Simulation summary

formula	symmetry	case	functional	remark	result
Co4NiCu3	R-3m	at 7.5 GPa	LDA	-	D(E) averaged from about 0.2 eV below to about 0.2 eV above EF 1.119 states/eV per atom; spin polarization near the Fermi level -68.65 %; maximum local spin moment 1.493 Bohr magnetons
orthorhombic URuB4	Cmmm	-	PBEsol	-	calculated density 10.77 g/cm³; mean nearest-neighbour distance 1.964 Å; unit-cell parameter a 7.267 Å; lattice constant b 9.336 Å; cell parameter along the c axis 3.476 Å; average nearest-neighbor distance at the 10-coordinate Ru site 2.317 Å
rhombohedral Y6IrO12	R-3	-	HSE06	-	magnetic moment per atom 0.16 Bohr magnetons per atom
rhombohedral HgIn4As4S	R3m	-	MACE-MPA-0+D3(BJ) (machine-learned potential)	-	minimum optical phonon frequency ω_min at the Γ point (imaginary modes negative) 18.46 cm-1
monoclinic TiZr5C6	C2/m	-	HSE06	-	computed energy gap 0.00 eV
trigonal Zr3S2Se2Te2	P3m1	P3m1 ordering, 16% unlike pairs	r2SCAN+D3(BJ)	-	unit-cell parameter a 3.708 Å; cell parameter along the c axis 20.25 Å; calculated density 5.171 g/cm³; mean nearest-neighbour distance 2.739 Å
tetragonal Cu3Ga3SiSe8	P-4	-	PET-MAD-S 1.6 (machine-learned potential)	-	mean atomic volume 22.5 Å3/atom
trigonal Hf10Al6N	P-31m	-	PBEsol	-	computed energy gap 0.00 eV
rhombohedral NaYCl2Br2	R3m	-	r2SCAN	-	mean atomic volume 27.9 Å3/atom
CS2	P42/mnm	-	HSE06+D3	doubtful	direction-averaged hole mass mh (harmonic mean) 1.117 m_e
Sc4HfTaCo6	I4/mmm	-	HSE12s	-	magnetic moment per atom 0.33 Bohr magnetons per atom
tetragonal Rb2Sc2Sb2S	I4/mmm	using the Rb2Sc2Bi2S cell parameters	HSE06	-	computed energy gap 0.00 eV
monoclinic Ni4AuAgIn6	P2/m	-	PBEsol	-	formation energy from the elements -0.14 eV per atom
monoclinic Cs3RhF6	C2/m	-	SevenNet-0 (machine-learned potential)	without LO-TO splitting	highest phonon wavenumber at q = 0 (without LO–TO splitting) 475 cm-1
trigonal HfPt3S4Se4	P3m1	pressurized to 1 GPa	rev-vdW-DF2	-	D(E) averaged from about 0.4 eV below to about 0.4 eV above EF 0.222 states/eV per atom
triclinic AlIn2Se3	P1	uniaxial strain ε = +3.6% along [010]	HSE06+D3	-	computed energy gap 1.51 eV